formula	symmetry	case	method	remark	result
bare GaN(10-10) surface	-	surface Ga atom (bonded to 3 N, and to W of the adsorbate; level with the adsorbate-free surface's top heavy atom) beside intact adsorbed W(CO)6, areal coverage of 1.01 per square nanometer	r2SCAN ΔSCF on r2SCAN+rVV10 geometries	its lab check passed, but had no case like this; at best metastable, as a reacted form is lower	gallium 2p3/2 core-electron binding energy shift (ΔCEBE) from the same level in the substrate 0.96 eV; Ga 2p3/2 BE shift from the substrate line (initial-state part only) 1.18 eV; final-state component of the Ga 2p3/2 CLS (referenced to the substrate line) -0.22 eV
C14 YOs2	-	-	RPBE	not checked against measurements; the lattice has imaginary phonons at 295 K in one or more functionals	ballistic-limit conductance per cross-sectional area, current crossing the (0001) plane 0.873 ×10¹⁵ S/m²; ballistic-limit conductance per cross-sectional area, current crossing the (10-10) plane 0.583 ×10¹⁵ S/m²; ballistic-limit conductance per cross-sectional area, current crossing the (11-20) plane 0.592 ×10¹⁵ S/m²; ballistic-limit conductance per cross-sectional area, current crossing the (10-11) plane 0.706 ×10¹⁵ S/m²; orientation-averaged ballistic conductance per unit area 0.728 ×10¹⁵ S/m²
4H-SiC	P6_3mc	As-vacancy pair (As_{Si}–V_{Si}), one Si(h) and one Si(k) site, total magnetic moment 1 μB in charge state -2 and 0 μB in charge state -3, metastable configuration for charge -2	DD-r2SCAN	such values missed their lab check	reorganization energy in charge state -2, from the optimized geometry of charge state -3 0.40 eV; Huang–Rhys factor on the q = -2 potential energy surface, starting from the q = -3 structure 5.3; effective vibrational energy ħΩ of the charge -2 state along the -2/-3 configuration coordinate 68 meV; reorganization energy in charge state -3, from the optimized geometry of charge state -2 0.43 eV; Huang–Rhys factor on the q = -3 potential energy surface, starting from the q = -2 structure 5.4; effective vibrational energy ħΩ of the charge -3 state along the -2/-3 configuration coordinate 73 meV
Re	P63/mmc	Mn migration by the vacancy mechanism, on Re's site, paired with a vacancy of Re	RPBE on r2SCAN geometries	the same calculation in r2SCAN missed its lab check on differences between solutes	Q with thermal equilibrium vacancies 4.57 eV; activation energy of diffusion at a fixed vacancy concentration 1.44 eV
W_4/RuAl(110) (clean surface)	-	lowest-energy isomer identified, without surface reaction	PBEsol	the same calculation in r2SCAN+rVV10 missed its lab check	Eb = [n E_adatom/slab − E_cluster/slab − (n − 1) E_slab]/n 0.26 eV; single-atom removal energy, referenced to an isolated adatom on the surface 0.60 eV; energy per atom above the bulk-metal reference 1.69 eV; Eb = (E_slab + n E_atom − E_cluster/slab)/n 7.45 eV; energy cost of dividing into two surface-bound clusters with 2 and 2 atoms 0.59 eV
a regular Si-O bond near the interface of SiO2 on Si(001)	-	0.7 Å into the amorphous SiO2 from interface 1, total charge 0, reaction: among the atoms of Si-O + HF, a step that breaks F-H and forms Si-F and O-H	HISS	one path at one site in one model; the reactants have a lower arrangement; not checked against measurements	initial-state energy, EIS, with the lone neutral site and HF in the gas phase as the energy zero 0.12 eV
a single Ru adatom on one layer of pseudomorphic Ru on Ta(110)	-	-	r2SCAN+rVV10	not checked against measurements; the adatom is partly embedded, or the surface buckles under it; the slab's magnetism may be an artefact; the clean slab's structure differs between functionals; the added element's arrangement is assumed	E_exch, barrier for swapping with a top-layer atom 0.503 eV
alpha-Al2O3	R-3c	Pt in an interstitial position, charge +1, spin 1/2, about C1 symmetry, nucleus: O with 3 Al at 1.86 to 1.94 Å and 1 Pt at 2.02 Å, 2.02 Å from the atom with the most spin	DD-PBE0 on HSE06 geometries	-	isotropic hyperfine parameter a for ¹⁷O -42.5 MHz; anisotropic part b of the ¹⁷O hyperfine interaction (A∥ = a_iso + 2b) -16.2 MHz; nuclear quadrupole coupling constant of ¹⁷O -4.30 MHz; site spin magnetisation (Voronoi-cell integration) 0.086 electrons
bilayer of GaSe-type GaInSe2 (Se-In-Ga-Se from the bottom) on ZrSe2 in AbC AbbA stacking	-	stacking written from the bottom layer up, anion sites capitalized, lattice mismatch fully accommodated by strain	LDA	not checked against measurements	perpendicular distance between facing atomic planes of neighbouring layers 2.853 angstrom; out-of-plane potential difference (top minus bottom, in vacuum) 353.7 mV; interlayer shear frequency ωS in the rigid-layer model 16.4 1/cm; ω_LBM (rigid layers) 30.9 1/cm
gas-phase protolytic ligand exchange between HfCl4 and (CH3)2NNH2 forming Hf(CH3N(CH3)NH)Cl3 and HCl	-	-	ωB97M-V//ωB97X-D3(BJ)	-	Eckart tunneling correction factor for the highest transition state at 100 °C 1; Eckart tunneling correction factor for the highest transition state at 200 °C 1; Eckart tunneling correction factor for the highest transition state at 300 °C 1; Eckart tunneling correction factor for the highest transition state at 400 °C 1
the reaction CH3CH2I* → CH2CH2I* + H* on Mo(110) precovered with 10.7 CO per nm²	-	1.12 nm² cell	harmonic transition-state theory on optB88-vdW//rev-vdW-DF2	the same calculation in rev-vdW-DF2 missed its lab check on clean surfaces' barriers; the barrier may be too high, as the path starts above the reactants' lowest state; further bonds break past the saddle	base-10 logarithm of the forward reaction rate constant in s⁻¹ at 200 °C 0.8; base-10 logarithm of the forward reaction rate constant in s⁻¹ at 300 °C 2.8; base-10 logarithm of the forward reaction rate constant in s⁻¹ at 400 °C 4.2; base-10 logarithm of the per-site reverse rate constant in s⁻¹ at 300 °C and unit coverages 12.7; log10(sr) at 300 °C, with sr the reactive sticking coefficient without blocking by the layer -11.6
interstitial O in the Al2O3/Ge(001) interface region	-	0.6 Å into the Ge from interface 2, the lower (001) face of Ge against Al2O3, bonded to 2 Ge at charge 0, bonded to 1 Al + 2 Ge at charge -2, Fermi level at the VBM of Ge, against O2 molecules	r²SCAN	one site in one model; not converged with the cell's size; not checked against measurements	defect formation energy in charge state 0 -2.39 eV